Computed values

orthorhombic InAsS3 in Pnma, interstitial H | DD-RSH-CAM | charge-state transition level (1+/1-) referenced to the VBM: 1.72 eV | charge-state transition level (1+/1-) under the CBM: 0.15 eV
Y(SeO3)F in P21/m, C on O's site, site 2e at 0.08 0.25 0.48, in the growth that favours it most | r2SCAN with HSE06 band edges (remark: further charges may be stable) | defect formation energy E^f for a mid-gap Fermi level: 7.12 eV
Ga0.933B0.067P in P63mc, randomly mixed alloy | hybrid DFT (HSE06) | calculated band-gap energy: 2.12 eV
Ba2YGaTe5 in Cmc21, Mg on Ga's site, in the growth that favours it most | r2SCAN+rVV10 with HSE06 band edges (remark: further charges may be stable) | defect formation energy E^f for a mid-gap Fermi level: 0.15 eV
Sr2O(CN2) in R-3m, O vacancy | r2SCAN with HSE06 band edges (remark: further charges may be stable) | no. of unpaired e⁻ (charge +2): 0.00 | no. of unpaired e⁻ (charge +1): 1 | no. of unpaired e⁻ (charge 0): 0.00
trigonal Ti3O in P312, (0001)-oriented surface, terminated by a half layer of O over 3 Ti | DFT (r2SCAN) | averaged surface energy E_surf: 1.95 J/m² | isotropic part of the mean tensile surface stress: 0.3 N/m
Cd0.875Ti0.125S in P63mc, randomly mixed alloy | r2SCAN+rVV10 | mixing enthalpy: 41.6 meV atom⁻¹ | interaction parameter Ω: 0.760 eV per shared site | net magnetic spin moment μ_spin: 0.12 μB/atom | ρ: 4.56 g/cm³ | deviation from Vegard's law, (V − V_Vegard)/V_Vegard: 2.8 %
rhombohedral CuGePS in R3m, Cu vacancy | r2SCAN with HSE06 band edges | charge-state transition level (0/1-) referenced to the VBM: 0.05 eV | charge-state transition level (0/1-) under the CBM: 0.59 eV
orthorhombic Y5Ir2In4 in Pbam, (110)-oriented surface, terminated by In over Y | DFT (r2SCAN) | work function Φ: 3.25 eV
monoclinic Ba2Ho(BO3)2Cl in P21/m, Mg on the Ho site | DD-RSH-CAM (remark: further charges may be stable; 4f levels left out) | charge-state transition level (0/1-) referenced to the VBM: 2.25 eV | charge-state transition level (0/1-) under the CBM: 5.54 eV
triclinic Ba3Si2B6O16 in P-1, (011)-oriented surface, terminated by a half layer of Ba over B, from the bulk band edges | DFT (r2SCAN) | ionization potential (IP): 5.17 eV
rhombohedral CdAlSbS in R3m, Sb vacancy, in the growth that favours it most | r2SCAN+rVV10 with HSE06 band edges | defect formation energy ΔHD,q (q = +3, EF = EV): 2.93 eV | defect formation energy ΔHD,q (q = +1, EF = EV): 2.81 eV | defect formation energy ΔHD,q (q = 0, EF = EV): 3.84 eV
Sn0.75Mn0.25S in Pnma, randomly mixed alloy | r2SCAN+rVV10 (remark: The cell didn't keep the structure that is given, since its atoms moved up to 1.4 Å from their sites, so its values are those of a distorted form) | average magnitude of the local Mn spin moment (atomic spheres): 4.20 Bohr magnetons
GaAl2N3 in Cm, Si on Ga's site, site 2a at 0 0 0, in the growth that favours it most | r2SCAN with HSE06 band edges | defect formation energy ΔHD,q (q = +1, EF = EV): -2.73 eV | defect formation energy ΔHD,q (q = 0, EF = EV): 1.91 eV
double perovskite LiBa2OsO6, (100)-oriented surface, terminated by a half layer of Ba over O | DFT (r2SCAN) | work function Φ: 2.31 eV
monoclinic Hg2ZnTe3 in Cc, Hg self-interstitial | hybrid DFT (HSE06) (remark: further charges may be stable) | charge-state transition level (2+/1+) referenced to the VBM: 0.65 eV | charge-state transition level (2+/1+) under the CBM: 0.01 eV | charge-state transition level (1+/0) referenced to the VBM: 0.66 eV | charge-state transition level (1+/0) under the CBM: 0.00 eV
Ba2OTe in P4/nmm, interstitial O | r2SCAN+rVV10 with HSE06 band edges (remark: further charges may be stable) | charge-state transition level (0/2-) referenced to the VBM: 1.54 eV | charge-state transition level (0/2-) under the CBM: 1.07 eV
Hf0.741Zr0.259Se2 in P-3m1, random alloy | hybrid DFT (HSE06) | bandgap calculated with spin–orbit coupling (SOC): 0.93 eV | lowest direct bandgap Eg^dir at the computed k-points: 2.10 eV | calculated Eg bowing factor: 0.09 eV
BaAg2SnSe2S2 in C2, (100) surface, ending in Ag over SeS | r2SCAN+rVV10 | azimuthally averaged tensile surface stress: 0.8 N/m
monoclinic GaAlTe3 in Cc, Ga vacancy, in the growth that favours it most | r2SCAN+rVV10 with HSE06 band edges | defect formation energy ΔHD,q (q = +1, EF = EV): 1.20 eV | defect formation energy ΔHD,q (q = 0, EF = EV): 1.49 eV | defect formation energy ΔHD,q (q = -1, EF = EV): 1.97 eV | defect formation energy ΔHD,q (q = -2, EF = EV): 2.65 eV | defect formation energy ΔHD,q (q = -3, EF = EV): 3.94 eV
1H-CaAlSi in P-6m2, (10-11) surface, ending in Al over Ca and, on the other side, ending in Si over Ca | DFT (r2SCAN) | averaged surface energy E_surf: 0.82 J/m² | isotropic part of the mean tensile surface stress: 0.8 N/m
CaAg2(CO3)2 in R-3, (0001) surface, ending in Ag over CO3 | DFT (r2SCAN) | specific surface energy: 0.23 J/m²
orthorhombic CsYCdSe3 in Cmcm, Mg on the Y site | r2SCAN+rVV10 with HSE06 band edges | zero-phonon line for electron capture in charge state 0: 2.30 eV | reorganization energy for electron capture by the q = 0 defect: 0.97 eV | ⟨ħω⟩ (e⁻ capture, initial q = 0): 18 meV | HR factor S, lower limit (e⁻ capture, charge state 0): 54.4 | classical electron capture barrier for charge state 0: 0.46 eV | photoluminescence peak energy for radiative recombination of a conduction-band electron with the defect in charge state 0: 1.33 eV
monoclinic hafnium oxide, pair made of Ti on the Hf site and interstitial N | PBE0 (remark: Ti_Hf–N_i(+5) may not be converged; Ti_Hf–N_i can rearrange into a lower defect) | charge-state transition level (5+/3+) referenced to the VBM: 0.69 eV
tetragonal NaCuTe in P4/nmm, neutral Na vacancy, Na-rich | DFT (r2SCAN) | formation energy E_f: 1.37 eV
tetradymite (Bi2Te2S) in R-3m, Ni on Bi's site, in the growth that favours it most | r2SCAN+rVV10 with HSE06 band edges | defect formation energy E^f for a mid-gap Fermi level: 1.29 eV
orthorhombic Li2Sm2Ge3 in Cmcm, (010)-oriented surface, terminated by a half layer of Sm over 2 Li | DFT (r2SCAN) | work function Φ: 2.79 eV
rhombohedral ScSb3Te6 in R-3m, Sn on the Sb site | r2SCAN+rVV10 with HSE06 band edges (remark: further charges may be stable) | charge-state transition level (0/1-) referenced to the VBM: 0.16 eV | charge-state transition level (0/1-) under the CBM: 0.82 eV
tetragonal Ba3Si4 in P42/mnm, (100)-oriented surface, terminated by Si over 3 Si, Ba and 4 Ba | DFT (r2SCAN) | azimuthally averaged tensile surface stress: 0.5 N/m
gallium nitride, N-on-Ga antisite defect | r2SCAN with HSE06 band edges | charge-state transition level (2+/1+) referenced to the VBM: 0.74 eV | charge-state transition level (2+/1+) under the CBM: 2.46 eV | charge-state transition level (1+/0) referenced to the VBM: 1.95 eV | charge-state transition level (1+/0) under the CBM: 1.25 eV
monoclinic AgMoO2(PO4) in P21/c, (010)-oriented surface, terminated by Ag over O and AgO, from the bulk band edges | hybrid DFT (HSE06) | electron affinity (EA): 4.63 eV
tetragonal Ag2HgSnS4 in I-42m, S vacancy, in the growth that favours it most | r2SCAN+rVV10 with HSE06 band edges (remark: further charges may be stable) | defect formation energy ΔHD,q (q = +2, EF = EV): 0.70 eV | defect formation energy ΔHD,q (q = +1, EF = EV): 1.49 eV | defect formation energy ΔHD,q (q = 0, EF = EV): 1.27 eV